Simulation summary

Calculations on B1 neodymium monotelluride (100) on top of chalcopyrite copper indium telluride (001) with r2SCAN+rVV10 with HSE06 band edges (remark: this method failed a lab check: a barrier's change between two metals on one substrate; 4f levels left out) yield a Schottky barrier to the conduction band of 0.689 eV and a Schottky barrier to the valence band of 0.142 eV.
Calculations on a film of iridium(111) on strontium hafnate (001) with r2SCAN+rVV10 with HSE06 band edges yield a Schottky barrier to the conduction band of 2.68 eV.
Calculations on hexagonal tantalum diboride (10$\bar{1}$2) on top of wurtzite-kesterite Ag$_2$ZnSiS$_4$(010) with r2SCAN+rVV10 with HSE06 band edges (remark: this method failed a lab check: a barrier's change between two metals on one substrate) yield a Schottky barrier to the conduction band of 1.30 eV and a Schottky barrier to the valence band of 1.68 eV.
With r2SCAN+rVV10 with HSE06 band edges, we obtain for tetragonal dimolybdenum nitride (001) on top of cubic ScNiSb(100) (remark: this method failed a lab check: a barrier's change between two metals on one substrate) a Schottky barrier to the conduction band of 0.214 eV and a Schottky barrier to the valence band of 0.146 eV.
Calculations on the cobalt(0001)/phosphorene monolayer junction with r2SCAN+rVV10 with HSE06 band edges (remark: the sheet didn't stay whole; this method failed a lab check: a barrier's change between two contacts, against spectra) yield a Schottky barrier to the conduction band of 0.622 eV and a Schottky barrier to the valence band of 0.895 eV.
With r2SCAN+rVV10 with HSE06 band edges, we obtain for NiAl(110) on ZrO2-ended BaZrO3(001) (cubic perovskite structure) a Schottky barrier to the conduction band of 1.38 eV.
Calculations on face-centered cubic platinum(100) on top of B1 lithium hydride (100) with r2SCAN+rVV10 with HSE06 band edges (remark: this method failed a lab check: a barrier's change between two metals on one substrate) yield a Schottky barrier to the conduction band of 0.373 eV and a Schottky barrier to the valence band of 3.59 eV.
With r2SCAN+rVV10 with HSE06 band edges, we obtain for the scandium(0001)/molybdenum diselenide monolayer junction (remark: the sheet didn't stay whole; this method failed a lab check: a barrier's change between two contacts, against spectra) a Schottky barrier to the conduction band of 0.573 eV and a Schottky barrier to the valence band of 1.23 eV.